First-principles data

bare Ir(111), band of the symmetric C-H stretch of CH2 bonded to C and Ir (mixed with the antisymmetric C-H stretch of CH3 bonded to C; one mode per cell) at the reacting site before the step ZnEt* → Zn* + Et* (earlier: ZnEt2 dissociates at its bond to Et), 1.0 nm² cell; r²SCAN+rVV10 (remark: noisy force constants); longitudinal Cartesian force constant between the bonded atoms 29.4 eV/Å²